Calculations on Y<sub>2</sub>RhIrAl in Imm2, orthorhombic with r2SCAN yield a plasma frequency of 3.5 eV, an rms electron speed at E<sub>F</sub> of 0.44 ×10⁶ m/s, a DOS at E<sub>F</sub> summed over both spin channels of 0.50 per eV per atom, an electron–phonon coupling constant λ of 0.52, a transport EPC parameter of 0.46 and a λ<sub>tr</sub>-weighted median phonon energy of 13 meV.